Simulation summary

LAK on r2SCAN geometries predicts that an O atom (bonded to 2 In and 1 Ga; 2.92 Å from the defect) at an O vacancy holding one H (charge -1; as H on metal; the missing O was bonded to 2 In and 1 Ga; nearest metals Ga at 1.9 Å, In at 2.0 Å, In at 2.2 Å, Zn at 3.3 Å and Zn at 3.4 Å) in reduced-density amorphous InGaZnO4 (ρ = 4.75 g cm⁻³) (remark: such values missed their lab check; a learned potential made the glass; the structure isn't a minimum in HSE06; metals trap two of the electrons, and in HSE06 such forms are almost never as stable as charge +1) has a ¹⁷O quadrupole coupling constant (C_Q) of 4.36 MHz.